compound	symmetry	theory	result
Ba$_6$PSe$_2$Cl$_3$	C2/m, No. 12	r²SCAN+rVV10	unscreened plasma energy of the conduction electrons 3.30 eV; lowest plasmon energy 1.53 eV; transparency bandwidth above the plasmon resonance 0.79 eV; solar absorptance α$_s$ (opaque) 64 %; light transmittance τ$_v$ of a 10 nm layer 90 %; energy width ΔE of the hyperbolic window 0.00 eV
Sc$_4$CBr$_4$Cl	C2/m, No. 12	r²SCAN+rVV10	unscreened plasma energy of the conduction electrons 1.89 eV; lowest principal unscreened plasma frequency 0.53 eV; lowest plasmon energy 2.20 eV; transparency bandwidth above the plasmon resonance 0.00 eV; solar absorptance α$_s$ (opaque) 71 %; light transmittance τ$_v$ of a 10 nm layer 62 %
ZrPd$_5$Au$_6$	Immm, No. 71	r²SCAN	unscreened plasma energy of the conduction electrons 4.00 eV; lowest principal unscreened plasma frequency 3.84 eV; plasmonic figure of merit −ε′/ε″ at 633 nm 0.24; solar absorptance α$_s$ (opaque) 38 %; light transmittance τ$_v$ of a 10 nm layer 22 %; energy width ΔE of the hyperbolic window 0.00 eV
CaAl$_4$	I4/mmm, No. 139	r²SCAN	unscreened plasma energy of the conduction electrons 4.62 eV; lowest principal unscreened plasma frequency 2.94 eV; lowest plasmon energy 13.48 eV; solar absorptance α$_s$ (opaque) 38 %; light transmittance τ$_v$ of a 10 nm layer 12 %; energy width ΔE of the hyperbolic window 0.16 eV
Sc$_2$NiPtC	P4/mmm, No. 123	r²SCAN	unscreened plasma energy of the conduction electrons 3.92 eV; lowest principal unscreened plasma frequency 3.51 eV; lowest plasmon energy 10.75 eV; solar absorptance α$_s$ (opaque) 44 %; light transmittance τ$_v$ of a 10 nm layer 28 %; energy width ΔE of the hyperbolic window 0.00 eV
Sc$_2$Cu$_2$Zn$_{15}$	R$\bar{3}$m, No. 166	r²SCAN	unscreened plasma energy of the conduction electrons 4.13 eV; lowest principal unscreened plasma frequency 3.88 eV; lowest plasmon energy 12.87 eV; plasmonic figure of merit −ε′/ε″ at 633 nm 0.07; solar absorptance α$_s$ (opaque) 36 %; light transmittance τ$_v$ of a 10 nm layer 24 %
Zr$_8$Rh	I4/mmm, No. 139	r²SCAN	unscreened plasma energy of the conduction electrons 4.16 eV; lowest principal unscreened plasma frequency 3.12 eV; lowest plasmon energy 16.36 eV; plasmonic figure of merit −ε′/ε″ at 633 nm 0.52; solar absorptance α$_s$ (opaque) 34 %; light transmittance τ$_v$ of a 10 nm layer 28 %
Ca$_2$Au$_5$Si	I4mm, No. 107	r²SCAN	unscreened plasma energy of the conduction electrons 3.87 eV; lowest principal unscreened plasma frequency 2.83 eV; plasmonic figure of merit −ε′/ε″ at 633 nm 0.61; solar absorptance α$_s$ (opaque) 32 %; light transmittance τ$_v$ of a 10 nm layer 30 %; energy width ΔE of the hyperbolic window 0.00 eV
LaRh$_3$In$_2$	P6/mmm, No. 191	r²SCAN	unscreened plasma energy of the conduction electrons 4.93 eV; lowest principal unscreened plasma frequency 3.74 eV; lowest plasmon energy 9.78 eV; solar absorptance α$_s$ (opaque) 44 %; light transmittance τ$_v$ of a 10 nm layer 31 %; energy width ΔE of the hyperbolic window 0.00 eV
BaCaGe$_3$	Cmcm, No. 63	r²SCAN	unscreened plasma energy of the conduction electrons 3.17 eV; lowest principal unscreened plasma frequency 1.91 eV; lowest plasmon energy 11.98 eV; solar absorptance α$_s$ (opaque) 56 %; light transmittance τ$_v$ of a 10 nm layer 33 %; energy width ΔE of the hyperbolic window 0.04 eV
YAg2Ga2	I4/mmm	r²SCAN	unscreened plasma energy of the conduction electrons 6.05 eV; lowest principal unscreened plasma frequency 5.49 eV; lowest plasmon energy 12.18 eV; plasmonic figure of merit −ε′/ε″ at 633 nm 0.77; solar absorptance α$_s$ (opaque) 35 %; light transmittance τ$_v$ of a 10 nm layer 44 %
NbCuSi	P4/nmm, No. 129	r²SCAN	unscreened plasma energy of the conduction electrons 2.47 eV; lowest plasmon energy 20.11 eV; solar absorptance α$_s$ (opaque) 45 %; light transmittance τ$_v$ of a 10 nm layer 23 %; energy width ΔE of the hyperbolic window 0.00 eV; average interband contribution to Im(ε) in the 800–2500 nm range 39